We ran PET-OMat-S (machine-learned potential) on monoclinic Re2WMoS4Te4 (Cm) (remark: doubtful: it includes the strain energy of another functional's geometry) and found that its formation energy is -0.3 eV per atom.
When cubic Al3Rh8Mn4Si (Pm-3m) is calculated with SevenNet-0 (machine-learned potential), the formation energy is -0.7 eV per atom.
When monoclinic Cs2Ge3Te5 (C2/m) is calculated with SCAN+rVV10 (remark: doubtful: it includes the strain energy of another functional's geometry), the formation energy is -0.4 eV per atom.
We ran revTPSS on orthorhombic cesium lead tribromide (Pnma) (remark: doubtful: it includes the strain energy of another functional's geometry) and found that its formation energy is -1.4 eV per atom.
When orthorhombic Au5Pd3Rh (Imm2) is calculated with GGA-PBEsol, the formation energy is 0.0 eV per atom.
When orthorhombic Al2BaS2Se2 (Cccm) is calculated with r²SCAN, the formation energy is -1.6 eV per atom.
We ran r²SCAN on triclinic WTi7O16 (P1) and found that its formation energy is -3.1 eV per atom.
When tetragonal NiWTi2 (P4/mmm) is calculated with TM (remark: doubtful: it includes the strain energy of another functional's geometry), the formation energy is -0.2 eV per atom.
We ran r²SCAN+rVV10 on tetragonal Ni4Ir2TiHfGe4 (I4mm) and found that its formation energy is -0.4 eV per atom.
When tetragonal Ga6PtCuPd8Ce4 (I-42m) is calculated with PET-OMat-S (machine-learned potential), the formation energy is -0.7 eV per atom.
We ran r²SCAN on CoPt5Ni4 (P4/mmm) (remark: doubtful: it includes the strain energy of another functional's geometry) and found that its formation energy is -0.1 eV per atom.
When CaGa2AsPO7 (R3) is calculated with r²SCAN, the formation energy is -2.1 eV per atom.
When monoclinic Al4CaBaO8 (Pm) is calculated with GGA-PBEsol, the formation energy is -3.1 eV per atom.
We ran r²SCAN on orthorhombic AlNi4 (Imma) and found that its formation energy is -0.3 eV per atom.
We ran PET-OMat-S (machine-learned potential) on orthorhombic CoMg3Ca4S8 (Fmm2) and found that its formation energy is -1.5 eV per atom.
We ran r²SCAN on orthorhombic SnCo2Zr2 (Cmmm) and found that its formation energy is -0.3 eV per atom.